Calculated properties

Q: What does ωB97M-V//ωB97X-D3(BJ) give for gaseous ReF5I?
A: The spin multiplicity of the ground state is 2.

Task: estimate the DFT (r2SCAN) result for an O atom (bonded to 1 In and 2 Ga; 2.91 Å from the defect) at an O vacancy (charge 0; the missing O was bonded to 1 In and 3 Ga; nearest metals Ga at 1.4 Å, In at 2.0 Å, Ga at 2.3 Å, Ga at 2.6 Å and Ga at 3.5 Å) in amorphous indium gallium zinc oxide with an atomic ratio of In:Ga:Zn = 1:2:1 (remark: not checked against measurements; a learned potential made the glass; with the core hole its sign may differ).
Answer: O 1s binding energy shift without final-state effects, relative to the O average in the defect-free film 0.21 eV and O 1s binding energy shift in the initial-state approximation, relative to the same atom without the defect 0.10 eV